First-principles data

gamma-O$_7$Si$_2$Y$_2$ | HSE | theoretical electronic band gap: 6.74 eV
BGa$_3$N$_3$P [Cm], under 9 GPa | MS2 | theoretical electronic band gap: 0.00 eV